When BaCu2O2 (I41/amd) (-4.5% biaxial strain in the (100) plane, other dimensions held) is calculated with LDA+U, the effective mass of electrons is 0.31 m_e.
When B1 Cd2 O6 V1 (R3, no. 146) is calculated with r²SCAN, the effective mass of electrons is 1.23 m_e.
When Au1 F6 Na2 Sc1 (Fm-3m, no. 225) is calculated with PBE, the effective mass of electrons is 0.63 m_e.
We ran LDA on Mo2 Se1 Te3 (P3m1, no. 156) (+0.75% biaxial strain in the (0001) plane) (remark: doubtful) and found that its effective mass of electrons is 0.85 m_e.